r²SCAN predicts that Lu2O4Zn [#164] has a theoretical density of 8.41 g/cc, a formation energy with respect to competing phases of 128 meV per atom and a cohesive energy (E_coh) of 6.17 eV per atom.
r²SCAN gives NiPd2 [#62] a theoretical density of 10.90 g/cc, a cohesive energy (E_coh) of 4.28 eV per atom and an electronic DOS g(EF) of 0.71 per eV per atom.
r²SCAN gives SiTi2Zn3 [#2] a theoretical density of 6.01 g/cc, a formation energy with respect to competing phases of 57 meV per atom, a cohesive energy (E_coh) of 3.45 eV per atom and an electronic DOS g(EF) of 0.38 per eV per atom.
r2SCAN+U+rVV10 predicts that tricobalt tetroxide [#227] has a theoretical density of 6.10 g/cc. As measured, Co3O4 (Fd-3m) has a density of 6.07 g/cm³ (288 to 298 K).
r²SCAN gives Cs3Ag3Bi2 [C2/m] a theoretical density of 5.69 g/cc and a cohesive energy (E_coh) of 2.21 eV per atom.
r²SCAN gives Mo2Ta2W3 [#166] a theoretical density of 16.08 g/cc, a formation energy with respect to competing phases of 12 meV per atom, a cohesive energy (E_coh) of 7.43 eV per atom and an electronic DOS g(EF) of 0.39 per eV per atom.
r²SCAN gives HfKNbO6Sr [#216] a theoretical density of 6.13 g/cc, a formation energy with respect to competing phases of 2 meV per atom and a cohesive energy (E_coh) of 6.46 eV per atom.
r2SCAN+rVV10 gives As4CdCu3 [#121] a theoretical density of 7.34 g/cc, a formation energy with respect to competing phases of 288 meV per atom, a cohesive energy (E_coh) of 3.01 eV per atom and an electronic DOS g(EF) of 0.37 per eV per atom.
r²SCAN gives H3NiPd11Tl4 [#47] (nonmagnetic calculation) a theoretical density of 12.72 g/cc, a cohesive energy (E_coh) of 3.65 eV per atom and an electronic DOS g(EF) of 0.362 per eV per atom.
r²SCAN gives Al2Mn3Si [#12] a theoretical density of 5.17 g/cc, a formation energy with respect to competing phases of 25 meV per atom, a cohesive energy (E_coh) of 3.90 eV per atom and an electronic DOS g(EF) of 0.45 per eV per atom.
r²SCAN gives PaNi2Ir3 [P6/mmm] a theoretical density of 16.49 g/cc, a cohesive energy (E_coh) of 6.67 eV per atom and an electronic DOS g(EF) of 0.691 per eV per atom.
r²SCAN predicts that PmSn3U [#12] has a theoretical density of 8.76 g/cc, a formation energy with respect to competing phases of 71 meV per atom and an electronic DOS g(EF) of 0.48 per eV per atom.
r2SCAN+rVV10 predicts that RuSi [P63/mmc] has a theoretical density of 6.45 g/cc, a formation energy with respect to competing phases of 665 meV per atom, a cohesive energy (E_coh) of 5.76 eV per atom and an electronic DOS g(EF) of 0.27 per eV per atom. In experiments on RuSi (FeSi type, P213), the density is 8.25 g/cm³.
r2SCAN+U predicts that Cu2O5Y2 [#62] has a theoretical density of 5.16 g/cc.
r²SCAN predicts that Cl2Cs2I4Pt [#12] has a theoretical density of 4.83 g/cc, a formation energy with respect to competing phases of 51 meV per atom and a cohesive energy (E_coh) of 2.74 eV per atom.
r²SCAN gives Ti7MnAl24 [P4/mmm] a theoretical density of 3.48 g/cc, a formation energy with respect to competing phases of 5 meV per atom, a cohesive energy (E_coh) of 4.23 eV per atom and an electronic DOS g(EF) of 0.37 per eV per atom.